{"compound": "CHNH2* → CHNH* + H* step on the Al-terminated γ-TiAl(110) slab", "method": "harmonic transition-state theory on optB88-vdW//rev-vdW-DF2", "remark": "the same calculation in rev-vdW-DF2 missed its lab check on barriers", "log10 of the forward rate constant in s⁻¹ at 200 °C": 4.8, "log10 of the forward rate constant in s⁻¹ at 300 °C": 6.2, "log10 of the forward rate constant in s⁻¹ at 400 °C": 7.2, "log10 of the reverse reaction rate per site in s⁻¹ at unit coverages and 300 °C": -1.0}
{"compound": "dissociation of Al(N(CH3)2)3Cl* into Al(N(CH3)2)2Cl* and N(CH3)2* on Al/Ni-terminated NiAl(110)", "method": "optB88-vdW//rev-vdW-DF2", "remark": "the same calculation in rev-vdW-DF2 missed its lab check", "activation energy from the adsorbed reactant [eV]": 0.22}
{"compound": "an isolated pair of neutral Si and Pb atoms", "system": "lowest electronic state found, spin-unrestricted", "method": "scalar-relativistic MP2", "remark": "unlike r2SCAN's", "twice the total spin projection (2S_z) at 2 Å": 0.00}
{"compound": "the gas-phase dissociative ionization e⁻ + TeI2 → TeI + I⁺ + 2 e⁻", "method": "ωB97M-V//ωB97X-D3(BJ)", "remark": "not checked against measurements", "thermochemical onset at 0 K [eV]": 11.71}
{"compound": "the reaction Ti(cyclo[CCHCHCHCH])* → Ti* + cyclo[CCHCHCHCH]* on Si-terminated C54-TiSi2(111) precovered with 2.2 Ti(Cp) per nm²", "system": "1.82 nm² cell", "method": "rev-vdW-DF2", "remark": "this method puts whole depositions too far uphill; the program warned about an electronic state", "reaction energy at infinite separation of the adsorbed species [eV]": 1.74}
{"compound": "oxidative attack of aqueous H2O2, together with HF, on the Ge–Si bond of the SiGe model cluster Ge(SiH3)(OH)2-SiH3", "system": "stepwise oxidation by 1 molar preassociated etchant with 3 added explicit waters", "method": "LC-ωPBE-D3(BJ)/SMD//B3LYP-D4", "remark": "this method missed its lab check; no saddle was found, so a constrained structure stands in for it", "Gibbs energy change from the isolated reactants to the fourth transition state (silicon–oxygen bond formation) at 25 °C [kJ mol⁻¹]": 49.1}
{"compound": "bare Ru(0001)", "system": "Sn atom (in C6H18N3Sn; bonded to 3 N, and to Ru of the surface) of reacted Sn(NMe2)4 (split into C6H18N3Sn (on Ru) and C2H6N (on Ru)), coverage 0.99 per nm²", "method": "RPBE ΔSCF on r²SCAN+rVV10 geometries", "remark": "not checked against measurements; other products may be lower", "core-level Sn 3d5/2 binding-energy shift (relative to Sn bonded to 4 N in gaseous Sn(NMe2)4, after adding the adsorbate-free surface's work function) [eV]": -0.90}
{"compound": "Cu2O(100) with 5.6×10¹⁴ cm⁻² bridging OH (copper native oxide model)", "system": "reaction O-H* + WCl5 → O-WCl4* + HCl, 10 Pa gas pressure, 1.43 nm² cell", "method": "transition-state theory on optB88-vdW//r²SCAN+rVV10", "remark": "r2SCAN+rVV10 missed its lab check on sticking probabilities; a lower, reacted state exists; with estimated vibrations", "common logarithm of the rate coefficient for the reverse process (per second) at 250 °C": 7.6, "log10 of the probability of reaction per gas-surface collision at 250 °C": 0.0}
{"compound": "aqueous cleavage of the Si-Si bond of SiH2(OH)-SiH2PH2 (a cluster model of phosphorus-doped silicon) by water", "system": "adduct-free direct route in pure H₂O, 3 explicit waters in addition to the reactants", "method": "ωB97M-V/C-PCM//B3LYP-D4", "remark": "this method missed its lab check; the change with temperature is unreliable", "common logarithm of the transition-state theory (TST) rate per bond per second in pure water at 80 °C": -5.0, "common logarithm of the transition-state theory (TST) rate per bond per second in pure water at 160 °C": -3.2}
{"compound": "aqueous conversion of [MnCl3(H2O)2]⁻ (trigonal bipyramidal, sextet) to [MnCl3(H2O)3]⁻ (octahedral, sextet)", "system": "any H2O consumed or released counted as liquid water", "method": "PBE0-D3(BJ)/SMD//B3LYP-D4 with no outer waters", "remark": "not checked against measurements", "standard Gibbs energy difference (products − reactants) at 25 °C [kJ mol⁻¹]": 18.0}
{"compound": "gaseous Fe(dmbd)⁻", "system": "sextet, anion of: (2,3-dimethylbutadiene)iron", "method": "PBE0-D3(BJ)//ωB97X-D3(BJ)", "remark": "the quartet is spin-contaminated, so the true gap may differ much; a ground state's spin is unsure; the ion may have a lower form", "electronic energy of the quartet relative to the sextet [eV]": 0.10}
{"compound": "gas-phase electron-impact dissociative ionization e + ZrHF → ZrF⁺ + H + 2e", "method": "B2GP-PLYP-D3(BJ)//ωB97X-D3(BJ)", "remark": "not checked against measurements", "thermochemical onset at 0 K [eV]": 9.60}
{"compound": "gas-phase dissociation SnCl3(acac) → SnCl2(acac) + Cl", "system": "acac: acetylacetonato", "method": "ωB97M-V//ωB97X-D3(BJ)", "remark": "not checked against measurements", "bond dissociation energy (BDE) at 0 K [eV]": 3.51}
{"compound": "a free-standing (100) film of 6 cation layers cut from non-polar orthorhombic (Pbcn) ZrO2", "system": "indexed on a 5.0 × 5.6 × 5.2 Å cell, with 1 H2O taken up on each face per 29 Å² cell", "method": "r²SCAN+rVV10", "remark": "this method missed its lab check; the Pbcn crystal isn't quite a minimum", "specific surface energy (mean of both faces, relative to the crystal and free H2O at 0 K) [J m-2]": 0.96, "adsorption energy per H2O relative to the bare film (negative if favorable) [eV]": -2.381}
{"compound": "iridium monosilicide (IrSi)", "space_group": "Pnma, no. 62", "system": "isolated 1.11 nm thick (100) slab, 12 atomic layers thick, Si surface and Ir subsurface layers on each side, 1.00 Å apart before relaxation", "method": "r2SCAN meta-GGA", "remark": "this method missed its lab check on elements' work functions", "WF [eV]": 4.99}
{"compound": "gas-phase dissociation Mo(EtCp)(CO)⁺ → Mo(CO) + EtCp⁺", "method": "ωB97M-V//ωB97X-D3(BJ)", "remark": "not checked against measurements; a ground state's spin is unsure", "dissociation energy D_0 [eV]": 5.90}
{"compound": "ZnS", "space_group": "F-43m", "system": "slip by 1/2[1-10] on (111), in the shuffle set, under 3% compressive strain along the plane's normal, counting the work against that constant stress", "method": "HSE06 on r²SCAN geometries", "remark": "not checked against measurements", "unstable stacking-fault energy, also relaxed sideways [mJ/m²]": 781}
{"compound": "Ge", "space_group": "Fd-3m", "system": "in biaxial tension in (100), equal strains in the plane, free along its normal", "method": "DFT (PBEsol)", "mean in-plane Cauchy stress at a biaxial strain of 12% [GPa]": 8.24, "mean in-plane Cauchy stress at a biaxial strain of 14% [GPa]": 8.34, "mean in-plane Cauchy stress at a biaxial strain of 15% [GPa]": 8.36, "mean in-plane Cauchy stress at a biaxial strain of 15.3% [GPa]": 8.37, "mean in-plane Cauchy stress at a biaxial strain of 15.5% [GPa]": 8.33, "mean in-plane Cauchy stress at a biaxial strain of 15.8% [GPa]": 8.17}
{"compound": "aqueous Si–O cleavage reaction between F⁻ and SiF3-OGe(OH)3 (a molecular model of the oxide of SiGe)", "system": "3 additional explicit H₂O, etchant at 1 mol L⁻¹, associative reaction path", "method": "ωB97M-V/SMD//B3LYP-D4", "remark": "this method missed its lab check", "ΔG‡ at 25 °C (maximum rise in G from the reactants or any prior minimum) [kJ mol⁻¹]": 40.4, "log10 of the Eyring rate constant per bond (s⁻¹) at 25 °C and 1 M etchant": 5.7}
{"compound": "gaseous MgH2", "system": "name: magnesium dihydride", "method": "CCSD(T)//ωB97X-D3(BJ)", "remark": "not checked against measurements", "vertical ionisation energy (VIE) [eV]": 9.82, "adiabatic ionisation energy (cation relaxes to weakly associated fragments) [eV]": 7.37}
{"compound": "amorphous mixed oxide of indium, gallium and zinc in the atomic proportions 5:1:3", "system": "Zn atom (bonded to 5 O; 3.55 Å from the defect) at an O vacancy holding one H (charge -1; as H on metal; the missing O was bonded to 3 In and 1 Zn; nearest metals In at 1.9 Å, Zn at 2.3 Å, In at 2.3 Å, In at 2.5 Å and In at 3.7 Å)", "method": "r2SCAN meta-GGA", "remark": "such values missed their lab check; a learned potential made the glass; it may ionize in a larger cell; metals trap two of the electrons, and in HSE06 such forms are almost never as stable as charge +1", "⁶⁷Zn quadrupole coupling C_Q (eQV_zz/h) [MHz]": 11.9, "quadrupolar asymmetry parameter η_Q": 0.28}
{"compound": "gas-phase reaction RuCp(dmpd) → RuCp + dmpd", "system": "dmpd: 2,4-dimethylpentadienyl", "method": "ωB97M(2)//PBE0-D3(BJ)", "remark": "not checked against measurements; far from the other functionals", "bond dissociation energy at 298 K (as an enthalpy) [kJ mol⁻¹]": 557.6}
{"compound": "dissociative attachment (e + LiH → Li⁻ + H, gas phase)", "method": "ωB97M-V//ωB97X-D3(BJ)", "remark": "not checked against measurements", "thermochemical onset at 0 K [eV]": 2.03}
{"compound": "wurtzite zinc oxide", "system": "Cr_i defect, in the lowest-energy configuration along its migration path", "method": "HSE06 hybrid DFT", "remark": "the supercell may bias an open shell's anisotropy; not checked against measurements", "lowest principal value of the elastic dipole tensor for q = +3, E_F = E_VBM (positive = expansive) [eV]": 10.4, "middle of the three eigenvalues of the elastic dipole P, charge state q = +3, Fermi level pinned at the VBM, P > 0 for expansion [eV]": 18.3, "highest principal component of the elastic dipole tensor, P_max (charge state +3, Fermi level at the valence band maximum, positive for expansion of the host) [eV]": 18.3}